DFT results

r²SCAN run on Sr3Al2Sn2 [Immm, No. 71], structure optimized with r2SCAN, axes chosen so that c > b > a finished: G/A (ballistic) across (111) = 0.202 ×10¹⁵ S/m²